Q: What does vdW-DF-cx give for AlZn3 (Pm-3m) (on the lattice of AlPd3)?
A: The density of states within about 0.2 eV of the Fermi level is 0.291 states/eV per atom and the mean Fermi velocity is 13.56 10⁵ m/s.

Q: What does LDA give for Sc4S3 (R-3m)?
A: The density of states within about 0.2 eV of the Fermi level is 0.608 states/eV per atom.

Task: estimate the LDA result for Ti4IrAg (P4/mmm).
Answer: density of states within about 0.2 eV of the Fermi level 0.521 states/eV per atom

Q: What does GGA-PBEsol give for Sc2SiAl (Pmma) (constrained to the Sc2GaAl lattice)?
A: The density of states within about 0.2 eV of the Fermi level is 0.825 states/eV per atom.

Task: estimate the GGA-PBEsol result for Hf3Si5 (P-62m).
Answer: density of states within about 0.2 eV of the Fermi level 0.486 states/eV per atom

Task: estimate the HSE result for Mg3Au2Cu (Cmmm) (constrained to the Mg3Ir2Cu lattice).
Answer: density of states within about 0.2 eV of the Fermi level 0.229 states/eV per atom

Q: What does LDA give for Sc3Zn2Ga (P-3m1)?
A: The density of states within about 0.2 eV of the Fermi level is 0.827 states/eV per atom.

Q: What does BEEF-vdW give for ordered Sc2P0.5As0.5Bi (P2/m)?
A: The density of states within about 0.2 eV of the Fermi level is 0.365 states/eV per atom.

Q: What does OFR2 give for NiAuIn (Imma)?
A: The density of states within about 0.2 eV of the Fermi level is 0.467 states/eV per atom.

Q: What does HSE give for NbTi3C4 (Cmmm)?
A: The density of states within about 0.2 eV of the Fermi level is 0.169 states/eV per atom.

Task: estimate the TASK result for Ge2SiC (P-4m2) (uniaxially strained by +2.25% along [110]).
Answer: density of states within about 0.2 eV of the Fermi level 0.023 states/eV per atom

Q: What does LDA give for RhAgCu4 (P4/mmm)?
A: The density of states within about 0.2 eV of the Fermi level is 0.688 states/eV per atom.

Task: estimate the r²SCAN result for K2HfNbO6 (Fm-3m).
Answer: density of states within about 0.2 eV of the Fermi level 0.506 states/eV per atom, shear modulus (Hill average) 101.5 GPa, Young's modulus (Hill average) 255.0 GPa, elastic constant C11 379.7 GPa, elastic constant C12 71.56 GPa and elastic constant C44 76.29 GPa

Q: What does GGA-PBEsol give for ScLaSi2 (Amm2)?
A: The density of states within about 0.2 eV of the Fermi level is 0.788 states/eV per atom, the mean Fermi velocity is 2.570 10⁵ m/s, the shear modulus (Hill average) is 45.12 GPa, the Young's modulus (Hill average) is 114.5 GPa, the Drude plasma energy (mean over directions) is 2.991 eV and the resistivity times mean free path, ρλ (mean over directions) is 18.64 10⁻¹⁶ Ω m².

Q: What does HSE give for MoSiC2 (R3m)?
A: The density of states within about 0.2 eV of the Fermi level is 0.259 states/eV per atom and the mean Fermi velocity is 4.126 10⁵ m/s.

Task: estimate the HSEsol result for Ba2LaPdO6 (Fm-3m).
Answer: density of states within about 0.2 eV of the Fermi level 0.839 states/eV per atom

Q: What does HSE give for CoNi3Cu2Sn2 (Fmmm) (at 6 GPa)?
A: The density of states within about 0.2 eV of the Fermi level is 0.252 states/eV per atom.

Q: What does OFR2 give for Zr2AlC (R3m)?
A: The density of states within about 0.2 eV of the Fermi level is 0.341 states/eV per atom and the mean Fermi velocity is 4.753 10⁵ m/s.

Task: estimate the GGA-PBEsol result for Ba2Zn3S5 (Cmmm).
Answer: density of states within about 0.2 eV of the Fermi level 0.176 states/eV per atom

Task: estimate the r2SCAN+SOC result for MgTi2C (R-3m).
Answer: density of states within about 0.2 eV of the Fermi level 0.522 states/eV per atom and mean Fermi velocity 2.904 10⁵ m/s

Q: What does r²SCAN give for Sc2RuPd (P4/mmm)?
A: The density of states within about 0.2 eV of the Fermi level is 0.275 states/eV per atom, the shear modulus (Hill average) is 62.84 GPa, the Young's modulus (Hill average) is 163.5 GPa, the elastic constant C11 is 248.1 GPa, the elastic constant C12 is 85.47 GPa and the elastic constant C13 is 83.09 GPa.

Q: What does HSE give for GeTi3C3Sn (Amm2)?
A: The density of states within about 0.2 eV of the Fermi level is 0.296 states/eV per atom.

Task: estimate the r²SCAN result for MgSn5 (P-62m) (uniaxially strained by +0.75% along [0001]).
Answer: density of states within about 0.2 eV of the Fermi level 0.479 states/eV per atom, energy relative to the unstrained cell 0.351 meV/atom and uniaxial stress, positive in tension 0.549 GPa

Task: estimate the SOGGA result for AgMg2Ga (R3m) (remark: doubtful).
Answer: density of states within about 0.2 eV of the Fermi level 0.327 states/eV per atom

Task: estimate the r2SCAN-L result for D019 Ti3In (P63/mmc).
Answer: density of states within about 0.2 eV of the Fermi level 0.915 states/eV per atom

Q: What does HSE give for HfTiZnIn (P4mm)?
A: The density of states within about 0.2 eV of the Fermi level is 0.794 states/eV per atom and the mean Fermi velocity is 3.096 10⁵ m/s.

Task: estimate the v2-sregTM result for W3Rh5 (Amm2) (at 1.5 GPa).
Answer: density of states within about 0.2 eV of the Fermi level 0.796 states/eV per atom

Task: estimate the HSE12s result for Ta3MnRh4 (I4/mmm).
Answer: density of states within about 0.2 eV of the Fermi level 0.543 states/eV per atom, spin polarisation near the Fermi level -6.71 % and largest spin moment on one atom 4.438 μB

Q: What does r2SCAN+rVV10 give for sodium ozonide (NaO3) (P21) (uniaxially strained by +1% along [001])?
A: The density of states within about 0.2 eV of the Fermi level is 1.112 states/eV per atom, the energy relative to the unstrained cell is -0.019 meV/atom and the uniaxial stress, positive in tension is 0.067 GPa.

Q: What does HSE give for TaZrC (P31m) (on the lattice of TaNbC)?
A: The density of states within about 0.2 eV of the Fermi level is 0.414 states/eV per atom.

Task: estimate the SG4 result for AgIn3 (P4/mmm) (remark: doubtful).
Answer: density of states within about 0.2 eV of the Fermi level 0.343 states/eV per atom

Task: estimate the GGA-PBEsol result for Sc5Cr (Cmmm) (remark: not the ground state).
Answer: density of states within about 0.2 eV of the Fermi level 1.498 states/eV per atom, spin polarisation near the Fermi level -20.82 %, shear modulus (Hill average) 33.62 GPa, Young's modulus (Hill average) 85.45 GPa, largest spin moment on one atom 2.782 μB and Poisson's ratio (Hill average) 0.271